Computed values

NaBaSrO₆At [#216] was studied in PET-MAD-S 1.6+D3(BJ) (machine-learned potential), where its GH equals 59.40 GPa, its Hill-averaged Young's modulus equals 145.8 GPa, its ω_max(Γ) of the simulation cell equals 704.3 1/cm, its Hill-averaged Poisson ratio equals 0.227, its polycrystalline P-wave velocity equals 5.167 km/s and its transverse wave speed cT in a polycrystalline solid equals 3.070 km/s.
Sc₄BiTe₂Se [#139] was studied in PET-OMat-S (machine-learned potential), where its GH equals 27.79 GPa, its Hill-averaged Young's modulus equals 72.46 GPa, its c11 equals 145.1 GPa, its c12 equals 19.25 GPa, its c13 equals 21.52 GPa and its c33 equals 139.5 GPa.
Within PET-OMAD-S (machine-learned potential), Pd3Pt3Pb14 [R3m] is found to have a GH of 12.07 GPa, a Hill-averaged Young's modulus of 34.15 GPa, an ω_max(Γ) of the simulation cell of 126.4 1/cm, a Hill-averaged Poisson ratio of 0.415, a polycrystalline P-wave velocity of 2.554 km/s and a transverse wave speed cT in a polycrystalline solid of 0.972 km/s.
Ti₃Fe₂Ru₄Si₃ [#44] was studied in DFT-PBEsol, where its GH equals 140.2 GPa, its Hill-averaged Young's modulus equals 356.3 GPa, its ω_max(Γ) of the simulation cell equals 383.1 1/cm, its formation energy referenced to the Fm3̄m phases of TiFe₂Si and TiRu₂Si equals 31.49 meV atom⁻¹, its Hill-averaged Poisson ratio equals 0.271 and its polycrystalline P-wave velocity equals 7.360 km/s.